| Formula | Space group | Case | measured | Theory | Remark | Result |
|---|---|---|---|---|---|---|
| ThGe2 | Cmmm | (111) facet | - | DFT-r2SCAN | - | specific surface energy 1.04 J/m2 |
| TlSe-type TlInTe2 | - | - | band gap = 0.86 eV (indirect) | G0W0 with spin-orbit coupling | - | calculated electronic band gap 1.10 eV |
| Pr5As4Te | Immm | - | - | DFT-r2SCAN | - | ρ 6.44 g/cc; formation energy ΔEcp relative to the most competing phases 11 meV atom⁻¹; D(EF) 0.20 per eV per atom |
| NbCoB2 | Pnma | (102) facet, spin polarization neglected | - | DFT-PBEsol | - | work function Φ 3.81 eV |
| Zn7In8Al8SnO32 | Fmm2 | (110) facet | - | DFT-r2SCAN | - | ionization potential 5.02 eV |
| K2AuBi | Cmcm | - | - | DFT-HSE06 | - | calculated electronic band gap 1.45 eV |
| FePt15Sc16O56 | C2/m | - | - | DFT-r2SCAN | the magnetic order is undecided | net magnetic moment μ 0.05 μB per atom |
| NiPdAl2 | P4/mmm | (110) surface, no spin | - | DFT-r2SCAN | - | specific surface energy 1.55 J/m2 |